First-principles data

With BEEF-vdW, we obtain for monoclinic Cr2ZrS4(0 0 1) surface (C2/m, #12) (16.2 Å thick film) a work function of 4.68 eV. Calculations on trigonal Y2Pt4InAl (P-3m1, #164) with DFT (PBEsol) yield a formation energy of -1.04 eV/atom. With BEEF-vdW, we obtain for Mo substituting for W in Al2WO6 (P42/mnm) (1 in 4) (remark: doubtful: it includes the strain energy of another functional's geometry) a substitution energy of 1.07 eV. Calculations on a two-dimensional crystal of monoclinic AsSBr (P21/m, #11) (3 monolayers) with r2SCAN+D3(BJ) yield an ionization potential of 6.36 eV. Calculations on monoclinic SrAuSbSe3 (P21/m, #11) with r2SCAN meta-GGA yield a lattice constant a of 8.313 Å, a lattice constant b of 4.044 Å and a lattice constant c of 9.892 Å. Calculations on a neutral native boron interstitial in monoclinic Sc4BBrCl4 (C2/m, #12) (30-atom cell, chemical potentials of the pure elements) with DFT (PBEsol) yield a formation energy of 1.23 eV. Calculations on orthorhombic Zr5TiZn6(0 1 0) surface (Cmmm, #65) (13.8 Å thick film) with DFT-LDA yield a density of states within about 0.2 eV of the Fermi level of 0.752 states/eV per atom. Calculations on hexagonal Mg3Sc3CuGe2(10-10) surface (P-62m, #189) (6.0 Å thick film) with vdW-DF-C09 (remark: doubtful: it includes the strain energy of another functional's geometry) yield a surface energy of 1.59 J/m2. Calculations on orthorhombic Pt3Si(1 0 0) surface (Pnma, #62) (8.3 Å thick film) with r2SCAN meta-GGA yield a mean distance to the nearest neighbour of 2.352 Å, a distance between the film's outermost nuclei of 7.187 Å and a shortest distance between two atoms of 2.273 Å. Calculations on an aluminum substitutional on magnesium (site 2 of 3) in orthorhombic Ba2Mg4GaSn3 (C222, #21) (1 out of 12) with r2SCAN meta-GGA yield a density of states within about 0.4 eV of the Fermi level of 0.290 states/eV per atom. Calculations on rhombohedral Ta3TiV6W2 (R3m, #160) with PET-OMAD-S (machine-learned potential) yield a formation energy of -0.07 eV/atom. With DFT-LDA, we obtain for hexagonal Ti6CuTe2(10-10) surface (P-62m, #189) (6.1 Å thick film) a density of states within about 0.2 eV of the Fermi level of 1.791 states/eV per atom. With r2SCAN meta-GGA, we obtain for S substituting for O (next to 2 Sc and 1 W) in Sc2WBiO8 (Cmmm) (1 in 16) a density of states within about 0.4 eV of the Fermi level of 0.236 states/eV per atom. With EAM (force field), we obtain for the (100) surface of AgAl3 (Pmmn) (5.8 Å film) a surface energy of 1.07 J/m2. With DFT (PBEsol), we obtain for orthorhombic Sc7Rh2Se2(0 1 0) surface (Imm2, #44) (21.0 Å thick film) a surface energy of 1.90 J/m2. With DFT-LDA, we obtain for Li2TlCl3 (P-4m2) a volume of 21.2 Å³/atom.